{"formula": "α-Al2O3", "sg": "R-3c", "case": "Ir on Al's site, charge -1, spin 1/2, about C1 symmetry, nucleus: Ir with 6 O at 2.04 to 2.27 Å, part of the defect and with the most spin", "xc": "DFT-HSE06", "remark": "transition-metal guests' couplings missed their lab check; much of the isotropic part may be the PAW potential's error; the PAW potential made test molecules' isotropic parts too large; the orbital term is left out, and may be large; the isotropic part lacks core polarization; in a test radical the isotropic part was over 25% off the all-electron value", "smallest-magnitude principal value of the ¹⁹³Ir hyperfine tensor [MHz]": 29.9, "¹⁹³Ir A-tensor principal component (middle by magnitude) [MHz]": -32.6, "principal value of A(¹⁹³Ir) with the largest magnitude [MHz]": -34.2}